Calculated properties

formula  symmetry  functional  calculated lowest direct bandgap [eV]
tetragonal Ca2ZnSi2O7  No. 113  BLYP  4.43